{"compound": "Si(111), with one H on each top Si atom", "system": "reaction Si-H* + Ta(NMe2)5 → Si-Ta(NMe2)4* + HNMe2 (ligand exchange on a hydrogen-ended surface), 1.15 nm² cell", "method": "rev-vdW-DF2//r2SCAN+rVV10", "remark": "not checked against measurements", "adsorption energy before reaction (negative if bound) [eV]": -0.64, "reaction energy (from the separated reactants to the separated products) [eV]": 0.48, "reaction energy (from the separated reactants to the separated products, at the best site found) [eV]": 0.40, "reaction energy (from the separated reactants to the adsorbed products, before desorption) [eV]": 0.02, "desorption energy of the gaseous product [eV]": 0.46}
{"compound": "Ge(100)-(2×1), with one H on each dimer atom", "system": "reaction Ge-H* + TiCl4 → Ge-Cl* + TiHCl3 (ligand's swap with surface hydrogen), 1.28 nm² cell", "method": "r2SCAN+rVV10", "remark": "not checked against measurements", "adsorption energy before reaction (negative if bound) [eV]": -0.43, "reaction energy (from the separated reactants to the separated products) [eV]": 1.17, "reaction energy (from the separated reactants to the adsorbed products, before desorption) [eV]": 0.61, "desorption energy of the gaseous product [eV]": 0.55}
{"compound": "fluorine-passivated α-Al₂O₃(0001) with 10.2 fluorine atoms per nm²", "system": "ligand transfer F* + TiCl4 → Cl* + TiFCl3, which hands Cl to a top Al atom (originally bonded to 2 O and 2 F; already with 1 Cl in place of as many F), surface area of 1.37 nm² per cell", "method": "r2SCAN+rVV10", "remark": "not checked against measurements; the starting surface has a lower form", "adsorption energy before reaction (negative if bound) [eV]": -0.85, "reaction energy (from the separated reactants to the separated products) [eV]": 1.07}
{"compound": "α-cristobalite SiO2(101) with 4.9 single silanols per nm²", "system": "reaction O-Ta(NMe2)4* + O3 → O-Ta(NMe2)3(NMeCH2-OOOH)* (oxidant's insertion; following O-H* + Ta(NMe2)5 → O-Ta(NMe2)4* + HNMe2; the grafted Ta is bonded to one O of the surface), 1.63 nm² cell", "method": "RPBE//r2SCAN+rVV10", "remark": "not checked against measurements; an electron probably moves on adsorption; the surface has already gained unpaired spins", "adsorption energy before reaction (negative if bound) [eV]": -0.79}
{"compound": "a-Si₃N₄ with 4.3 NH₂/nm² and 4.3 NH/nm²", "system": "etch step (*N)Si(OH)3 + H2O(g) → *NH + Si(OH)4(g) (H2O breaking the last Si-N back bond; once the site has reacted with 2 H2O), surface Si with pre-reaction bonds to O of 1.63, 1.64 and 1.64 Å and to N of 1.71 Å, of which the 1.71 Å one breaks, lateral cell area 1.16 nm²", "method": "rev-vdW-DF2//r2SCAN+rVV10", "remark": "not checked against measurements; one patch of a glass that a learned potential made; one site of one small amorphous model; the surface is metastable, as it has a lower form", "adsorption energy before reaction (negative if bound) [eV]": -0.60}
{"compound": "Si₀.₅Ge₀.₅(100)-(2×1):H (one H per dimer atom)", "system": "etch step Cl2(g) → Cl (on the site's neighbour Ge) + Cl (on the site's own Si), with the surface's Si-Ge parted (the first reaction of Cl2 near the Si-Si back bond of (*Ge)(*GeH)(*Si)SiH), at a site with one Si that starts bonded to H at 1.49, Si at 2.36, Ge at 2.40 and Ge at 2.45 Å, 1.22 nm² cell", "method": "HSE06-D3(BJ)//r2SCAN+rVV10 with a ωB97M-V cluster correction", "remark": "not checked against measurements; one random arrangement of the alloy", "adsorption energy before reaction (negative if bound) [eV]": -0.19, "reaction energy (from the separated reactants to the product) [eV]": -3.32}
{"compound": "amorphous InGaZnO₄ with 6.9 × 10¹⁴ OH groups/cm²", "system": "reaction O-H* + SiH2I2 → O-SiH2I* + HI (first ligand exchange), in-plane supercell area of 1.16 nm²", "method": "HSE06-D3(BJ)//r2SCAN+rVV10", "remark": "not checked against measurements; one patch of a glass that a learned potential made", "adsorption energy before reaction (negative if bound) [eV]": -1.34, "reaction energy (from the separated reactants to the separated products) [eV]": -0.79, "reaction energy (from the separated reactants to the adsorbed products, before desorption) [eV]": -1.41, "desorption energy of the gaseous product [eV]": 0.62}
{"compound": "amorphous AlF₃", "system": "ligand transfer F* + Sn(acac)2 → acac* + SnF(acac), which hands acac to a top Al atom (originally bonded to 5 F), surface area of 1.39 nm² per cell", "method": "RPBE//r2SCAN+rVV10", "remark": "not checked against measurements; one site of one small amorphous model", "adsorption energy before reaction (negative if bound) [eV]": -0.93, "reaction energy (from the separated reactants to the separated products) [eV]": -0.38, "reaction energy (from the separated reactants to the adsorbed products, before desorption) [eV]": -0.20, "desorption energy of the gaseous product [eV]": -0.17}
{"compound": "unpassivated Ta(110) surface", "system": "reaction N2H4 → NHNH2* + H* (dissociative adsorption), A = 1.23 nm² per surface cell", "method": "rev-vdW-DF2//r2SCAN+rVV10", "remark": "not checked against measurements", "adsorption energy before reaction (negative if bound) [eV]": -1.64, "reaction energy (from the separated reactants to the product) [eV]": -3.43}
{"compound": "adsorbate-free zinc-blende ZnS(110) surface", "system": "etch step ClF3(g) → ClF2 (on 1 S and 1 Zn) + F (on 1 Zn) (ClF3 breaking its Cl-F bond), surface area of 1.22 nm² per cell", "method": "r2SCAN+rVV10", "remark": "not checked against measurements", "adsorption energy before reaction (negative if bound) [eV]": -1.23, "reaction energy (from the separated reactants to the product) [eV]": -1.50}
{"compound": "hydroxylated m-ZrO₂(001) with 7.5 bridging OH groups per nm²", "system": "reaction O-H* + AlCl3 → O-AlCl2* + HCl (first ligand exchange), A = 1.07 nm² per surface cell", "method": "rev-vdW-DF2//r2SCAN+rVV10", "remark": "not checked against measurements", "adsorption energy before reaction (negative if bound) [eV]": -2.41, "reaction energy (from the separated reactants to the separated products) [eV]": -1.71, "reaction energy (from the separated reactants to the separated products, at the best site found) [eV]": -2.15, "reaction energy (from the separated reactants to the adsorbed products, before desorption) [eV]": -2.18, "desorption energy of the gaseous product [eV]": 0.46}
{"compound": "bare wurtzite ZnO(10-10)", "system": "ligand transfer O* + PF5 → O-PF4* + F*, which hands F to a top Zn atom (originally bonded to 3 O), 1.34 nm² cell", "method": "rev-vdW-DF2//r2SCAN+rVV10", "remark": "not checked against measurements", "adsorption energy before reaction (negative if bound) [eV]": -1.59, "reaction energy (from the separated reactants to the product) [eV]": -1.56}